First-principles data

compound	symmetry	case	method	remark	result
ordered Hf0.5Zr0.5O2	Pc, no. 7	Ag_Hf center, polar orthorhombic phase, Hf and Zr in alternate (001) planes, charge -3	r²SCAN	such values missed their lab check, which had only other elements; the frozen core may make Hf's shifts 10 to 20% too large	initial-state ΔBE(Hf 4f) vs. defect-free crystal (single atom at r = 3.6 Å from defect center) -0.58 eV; initial-state ΔBE(Hf 4f) vs. defect-free crystal (single atom at r = 3.7 Å from defect center) -0.59 eV
monoclinic HfO2	P21/c	Sc on Hf's site, charge -1	r²SCAN	such values missed their lab check, which had only other elements; the frozen core may make Hf's shifts 10 to 20% too large	initial-state ΔBE(Hf 4f) vs. defect-free crystal (single atom at r = 3.3 Å from defect center) -0.28 eV; average initial-state Hf 4f core-level shift (CLS, binding-energy scale) from pristine bulk for 4 atoms in the shell 3.4 Å from the defect center, lower in value of the shell's 2 environments -0.26 eV; initial-state chemical shift of the hafnium 4f binding energy, referenced to the perfect lattice, for the atom with the higher value of 2 distinct kinds lying 3.4 Å from the centre of the defect -0.22 eV; initial-state ΔBE(Hf 4f) vs. defect-free crystal (single atom at r = 3.6 Å from defect center) -0.24 eV
hafnon (hafnium silicate)	-	V_O-V_Si associate, charge -2	r²SCAN	such values missed their lab check, which had only other elements; the frozen core may make Hf's shifts 10 to 20% too large	initial-state ΔBE(Hf 4f) vs. defect-free crystal (single atom at r = 2.6 Å from defect center) -1.01 eV; initial-state ΔBE(Hf 4f) vs. defect-free crystal (single atom at r = 3.0 Å from defect center) -0.03 eV; initial-state ΔBE(Hf 4f) vs. defect-free crystal (single atom at r = 3.2 Å from defect center) -1.59 eV; initial-state Hf 4f core-level binding-energy shift relative to the perfect crystal, averaged over 2 atoms 3.8 Å from the defect center -1.38 eV